At the DFT (r2SCAN) level, Ca2Ag3Sn4 (Fmmm) shows a states at Fermi level with spin-orbit coupling of 0.39 per eV per atom.

At the DFT (r2SCAN) level, La<sub>5</sub>PtGe<sub>2</sub> (#55) shows a states at Fermi level with spin-orbit coupling of 0.66 per eV per atom.

At the DFT (r2SCAN) level, IrZn<sub>3</sub> (#139) shows a states at Fermi level with spin-orbit coupling of 0.31 per eV per atom and a cohesive energy with spin-orbit coupling of 2.96 eV/atom.

At the DFT (r2SCAN) level, ScMgSb (#129) shows a states at Fermi level with spin-orbit coupling of 0.51 per eV per atom.

At the DFT (r2SCAN) level, W<sub>4</sub>Mo (#87) shows a states at Fermi level with spin-orbit coupling of 0.39 per eV per atom.

At the DFT (r2SCAN) level, MnAu8Ga2 (P-1) shows a states at Fermi level with spin-orbit coupling of 0.26 per eV per atom.

At the DFT (r2SCAN) level, Ba<sub>2</sub>Ni<sub>4</sub>InSn (#164) shows a states at Fermi level with spin-orbit coupling of 0.70 per eV per atom.

According to DFT (r2SCAN), PdPt<sub>2</sub>Ga<sub>2</sub> (#12) has a states at Fermi level with spin-orbit coupling of 0.26 per eV per atom.

According to r2SCAN+rVV10, CaPt<sub>2</sub>Bi<sub>2</sub> (#11) has a states at Fermi level with spin-orbit coupling of 0.46 per eV per atom.

According to DFT (r2SCAN), TiWC<sub>2</sub> (#166) has a states at Fermi level with spin-orbit coupling of 0.29 per eV per atom and a cohesive energy with spin-orbit coupling of 7.35 eV/atom.

According to r2SCAN+rVV10, LaEuTe<sub>2</sub> (#166) has a states at Fermi level with spin-orbit coupling of 0.51 per eV per atom.

At the DFT (r2SCAN) level, BaLa<sub>3</sub>Ir (#12) shows a states at Fermi level with spin-orbit coupling of 0.87 per eV per atom.